RhPd3Cu2 (P4/mmm, tetragonal) was studied in r2SCAN meta-GGA, where its occupation n_4d per Rh atom equals 8.2, its rhodium 4d band centre (filled states only, Fermi level at zero) equals -2.62 eV, its occupation n_4d per Pd atom equals 9.4, its palladium 4d band centre (filled states only, Fermi level at zero) equals -2.80 eV, its occupation n_3d per Cu atom equals 9.8 and its copper 3d band centre (filled states only, Fermi level at zero) equals -2.19 eV.